Simulation summary

Li2SrCaSb2 [P-3m1, trigonal] by r2SCAN+rVV10 -> hole eff. mass (ab plane) 0.63 m0, hole effective mass along the c axis 0.11 m0